Calculated properties

r2SCAN+D4 predicts that monoclinic ScSbS3 [P2_1/m, #11] has an exfoliation energy of 14.1 meV/Å².

optB86b-vdW gives rhombohedral InYSe3 [R3m, #160] an exfoliation energy of 27.4 meV/Å².

r2SCAN+rVV10 gives trigonal CuLaI [P-3m1, #164] an exfoliation energy of 14.56 meV/Å².

r2SCAN+rVV10 predicts that monoclinic WNb3Se8 [Cm, #8] has an exfoliation energy of 23.6 meV/Å² and an exfoliation energy without the dispersion term of 5.22 meV/Å².

r2SCAN+rVV10 predicts that monoclinic NaSnHPO4F [P2_1/c, #14] has an exfoliation energy of 34.5 meV/Å² and an exfoliation energy without the dispersion term of 21.6 meV/Å².

r2SCAN+rVV10 predicts that 1T-MoS2 [P-3m1] has an exfoliation energy of 26.0 meV/Å² and an exfoliation energy without the dispersion term of 5.35 meV/Å².

optB86b-vdW predicts that 3R-niobium disulfide [R3m, #160] has an exfoliation energy of 27.5 meV/Å².

r2SCAN+D4 gives monoclinic Au3F8 [P2_1/c, #14] an exfoliation energy of 21.1 meV/Å² and an exfoliation energy without the dispersion term of 12.95 meV/Å².

r2SCAN+rVV10 predicts that monoclinic MnSb2Se4 [C2/m, #12] has an exfoliation energy of 24.3 meV/Å².

r2SCAN+rVV10 predicts that tetragonal W5Se2 [I4/mmm, #139] has an exfoliation energy of 37.5 meV/Å² and an exfoliation energy without the dispersion term of 11.63 meV/Å².

r2SCAN+D3 predicts that CdI2-type SiS2 [P-3m1] (orbitals: S Si) has an exfoliation energy of 20.2 meV/Å², a share of S s at the top of a free layer's filled states of 0.00 %, a share of S p at the top of a free layer's filled states of 93 %, a share of Si s at the top of a free layer's filled states of 0.00 %, a share of Si p at the top of a free layer's filled states of 4 % and a share of S s at the bottom of a free layer's empty states of 2 %.

r2SCAN+U+rVV10 gives PdSn3O8 [R-3m] an exfoliation energy of 27.45 meV/Å².

r2SCAN+rVV10 predicts that monoclinic titanium trisulfide [P2_1/m, #11] has an exfoliation energy of 22.2 meV/Å².

r2SCAN+rVV10 gives rhombohedral InYTe3 [R3m, #160] an exfoliation energy of 23.5 meV/Å² and an exfoliation energy without the dispersion term of 10.24 meV/Å².

r2SCAN+D4 predicts that monoclinic AsSe2 [C2, #5] has an exfoliation energy of 15.83 meV/Å².

r2SCAN+rVV10 predicts that monoclinic BiSb3Te3S3 [Cm, #8] has an exfoliation energy of 18.4 meV/Å², a depth of a free layer's highest filled level below the vacuum's of 5.449 eV, a net moment of a free layer of 0 μB per nm², a calculated excess of a free layer's least direct gap over its band gap of 0.20 eV and a calculated excess of a free layer's band gap over the crystal's of 0.69 eV.